DFT results

Formula & Symmetry & System & Method & Remark & Result & lab value \\
\hline
(100) monoclinic Al$_2$V$_5$ surface & C2/m & 4.6 Å film & HSE06 & - & density of states within about 0.2 eV of the Fermi level 0.678 states/eV per atom & - \\
titania(B) & C2/m & $\mathrm{Pd_{Ti}}$ center (5-fold site), 1 in 12 & DD-RSH-CAM & - & calculated widest gap near the Fermi level 4.635 eV; calculated gap between filled and empty levels 4.635 eV & TiO2 (TiO2 (B), C2/m): band gap = 3.0 eV (n-type) \\
Ni$_2$Co & - & (001)-oriented slab, about 12 Å thick ({111} on the underlying cubic axes) & r2SCAN & - & density of states within about 0.2 eV of the Fermi level 0.970 states/eV per atom; spin polarisation near the Fermi level -72.01 %; largest spin moment on one atom 2.072 μB & - \\
tetragonal GaBP$_2$ & P-4m2 & - & PBEsol & - & calculated widest gap near the Fermi level 0.234 eV; calculated gap between filled and empty levels 0.234 eV & - \\
(10-10) NiAs-type barium monoxide surface & - & 16.2 Å film & HISS & - & calculated smallest direct gap 2.186 eV & bulk BaO (NaCl type, Fm-3m): smallest direct gap = 3.98 eV (single crystal, 2 K, direct gap at X point) \\
monoclinic AlFr$_2$Sb$_2$ & C2/c & - & PBEsol & doubtful: the average over energy may be far from the value at the Fermi level itself, and can even change the other way & density of states within about 0.4 eV of the Fermi level 0.761 states/eV per atom & - \\
VMo2 & I4/mmm & - & MVS & - & density of states within about 0.2 eV of the Fermi level 0.475 states/eV per atom; mean Fermi velocity 7.092 10⁵ m/s & - \\
CsCuCdSe2 & Cmme & - & r2SCAN & - & electron effective mass 0.29 m_e & - \\
monoclinic In$_2$Au$_3$AgBa$_3$ & Cm & - & r2SCAN & - & density 8.349 g/cm³; mean distance to the nearest neighbour 3.023 Å; lattice constant a 12.25 Å; lattice constant b 4.891 Å; lattice constant c 9.599 Å; β of the conventional cell 112.1 ° & - \\
wurtzite aluminum nitride & - & $\mathrm{Ir_{Al}}$ center, 1 in 24 & PET-OMat-S+D3(BJ) (machine-learned potential) & - & substitution energy 7.52 eV & - \\
tetragonal SnNi$_6$TeSe & I4mm & - & r2SCAN & - & formation energy -0.19 eV/atom & - \\
hexagonal Ni$_3$PdLaB & P6/mmm & $\mathrm{Pd_{La}}^{0}$ center (18-fold site), 36-atom cell, from the pure elements & HSE06 & doubtful: it includes the strain energy of another functional's geometry & formation energy 1.06 eV & - \\
(10-11) rhombohedral Co$_6$NbTa$_6$ surface & R-3m & 8.4 Å film & HSE06 & - & density of states within about 0.2 eV of the Fermi level 0.751 states/eV per atom & - \\
A15 IrCr$_3$ & - & $\mathrm{Li_{Ir}}$ center, 1 in 8 & PBEsol & - & density of states within about 0.4 eV of the Fermi level 1.230 states/eV per atom & - \\
(110) tetragonal Ga$_2$CuPdBa surface & P4/nmm & 4.4 Å film & PET-OMat-S (machine-learned potential) & - & surface energy 0.59 J/m2 & - \\
Mg2Cd3S4Se & R3m & (11-20) surface, 6.2 Å film & HSE06 & - & calculated band gap 3.08 eV & - \\
hexagonal In$_2$RaP$_2$ & P6$_3$/mmc & $\mathrm{In_{i}}^{0}$ center, 30-atom cell & LAK & doubtful & net spin moment of the cell 0.370 μB; largest spin moment on one atom 0.010 μB & - \\
Co8LiZn3Ge4 & I4/mmm & - & PET-OMat-S (machine-learned potential) & - & formation energy -0.11 eV/atom & - \\
(110) tetragonal CsIF surface & I4/mmm & 12.3 Å film & PBEsol+D3 & - & electron affinity 3.07 eV & - \\
(101) tetragonal Ga$_4$Co$_5$Mn surface & P4/mmm & 11.1 Å film & r2SCAN & doubtful & magnetic moment 0.69 μB/atom & - \\
(0001) hexagonal Pt$_2$Te surface & P6$_3$/mmc & 4.3 Å film & HISS & - & calculated band gap 0.00 eV & - \\
Sc3RuAl2 & P4/mmm & Ni substituting for Ru, 1 in 4 & r2SCAN & doubtful & substitution energy 0.69 eV & - \\
Cd2HgTe3 & Pmn21 & (010) surface, 13.8 Å film & r2SCAN & - & ionization potential 5.44 eV & - \\
(1 1 0)-oriented BaSrZnP2 surface & Cmc21 & 8.2 Å film & BLYP & - & electron affinity 0.49 eV & - \\